{"compound": "Nb2Ru2CN", "space_group": "Pm, #6", "method": "DFT (PBEsol)", "B_0 [GPa]": 235}
{"compound": "HfMoTi2N4", "space_group": "Pmm2", "method": "PET-MAD-S 1.6 (machine-learned potential)", "B_0 [GPa]": 255}
{"compound": "TaNb5Ir2", "space_group": "I4/mmm", "method": "DFT (PBEsol)", "B_0 [GPa]": 230}
{"compound": "LaAu2Ga2", "space_group": "I4/mmm", "method": "DFT (PBEsol)", "B_0 [GPa]": 101}
{"compound": "GePbS4", "space_group": "I-4", "method": "PET-MAD-S 1.6 (machine-learned potential)", "B_0 [GPa]": 17}
{"compound": "SrPt3Tl2", "space_group": "P6/mmm, #191", "method": "hybrid DFT (HSE06)", "B_0 [GPa]": 109}
{"compound": "ordered Sc0.875Al0.125N", "space_group": "Cmmm, #65", "method": "PET-OMat-S (machine-learned potential)", "B_0 [GPa]": 198}
{"compound": "TlHBr2", "space_group": "I4/mcm, #140", "method": "MACE-MPA-0 (machine-learned potential)", "B_0 [GPa]": 15}
{"compound": "CdHg4SeS2Te2", "space_group": "Cm, #8", "method": "DFT (PBEsol)", "B_0 [GPa]": 49}
{"compound": "ordered Ge0.125Si0.875", "space_group": "Pmm2, #25", "method": "DFT (r2SCAN)", "B_0 [GPa]": 94}
{"compound": "Zn7Se2S4Te", "space_group": "Cm, #8", "method": "DFT (PBEsol)", "B_0 [GPa]": 69}
{"compound": "BeCd5Te6", "space_group": "R3, #146", "method": "MACE-MPA-0+D3(BJ) (machine-learned potential)", "B_0 [GPa]": 41}
{"compound": "MgRuCuSn", "space_group": "F-43m, #216", "method": "hybrid DFT (HSE06)", "B_0 [GPa]": 132}
{"compound": "HfPd2Cu", "space_group": "P4/mmm, #123", "method": "PET-OMAD-S (machine-learned potential)", "B_0 [GPa]": 161}
{"compound": "Rb3AgI2", "space_group": "Immm", "method": "DFT (PBEsol)", "B_0 [GPa]": 10}
{"compound": "SbB3P2As2", "space_group": "P3m1, #156", "method": "hybrid DFT (HSE06)", "B_0 [GPa]": 84}
{"compound": "Hf3InB", "space_group": "Pm-3m, #221", "method": "PET-MAD-S 1.6 (machine-learned potential)", "B_0 [GPa]": 126}
{"compound": "CaO (calcium oxide)", "measured": "bulk modulus = 105.9 GPa (polycrystal, 298 K, adiabatic)", "method": "DFT (LDA)", "B_0 [GPa]": 129}
{"compound": "BaGa2S2Se2", "space_group": "Cccm, #66", "method": "DFT (PBEsol)", "B_0 [GPa]": 33}
{"compound": "TiPtNiAl", "space_group": "F-43m, #216", "method": "optB88-vdW", "B_0 [GPa]": 178}
{"compound": "MgCd2Zn3Te6", "space_group": "Pmm2, #25", "method": "PET-OMAD-S+D3(BJ) (machine-learned potential)", "B_0 [GPa]": 48}
{"compound": "Fe2AlGa3", "space_group": "C2", "method": "DFT (PBEsol)", "remark": "doubtful", "B_0 [GPa]": 135}
{"compound": "InSi2", "space_group": "R-3m, #166", "method": "MACE-MPA-0 (machine-learned potential)", "B_0 [GPa]": 38}
{"compound": "V5Al", "space_group": "Cmmm, #65", "method": "DFT (PBEsol)", "B_0 [GPa]": 179}